{"formula": "TaInO4", "sg": "Cmmm, no. 65", "case": "-1% equibiaxial strain in (100)", "xc": "PBE", "static dielectric constant κ": 55.7}